Simulation summary

When Y2O2(SO4) (C2/c) is calculated with r2SCAN, the volume is 11.8 Å³/atom.